Computed values

When the reaction cyclo[C(CHC)CH(O)CHCCCH]* → cyclo[C(CH)CH(O)CHCCCH]* + C* on Ru(10-11) is calculated with rev-vdW-DF2 (remark: this method missed its lab check), the activation barrier from the adsorbed reactant is 1.09 eV.

When the decomposition of surface-bound CH$_{2}$CCH to surface-bound CHCCH and hydrogen adatom on Mo(110) is calculated with RPBE//rev-vdW-DF2, the activation barrier from the adsorbed reactant is 0.85 eV.